With HSE06, we obtain for a calcium–manganese defect pair (CaGa–MnGa) in GaN (M_tot = 4 μ_B at q = -1, M_tot = 5 μ_B at q = -2) (remark: the pair isn't bound at some charges) a mass-weighted displacement ΔQ between the charge states (-1/-2) of 1.52 amu^½ Å and a largest displacement of an atom between the charge states (-1/-2) of 0.21 Å.
With DD-r2SCAN, we obtain for an antimony-for-zinc substitution (SbZn) in OZn (total magnetization (μB): 0 for q = +3, 1 for q = +2, metastable minimum for q = +2) (remark: one charge is never the lowest (negative U)) a mass-weighted displacement ΔQ between the charge states (+3/+2) of 1.72 amu^½ Å and a largest displacement of an atom between the charge states (+3/+2) of 0.19 Å.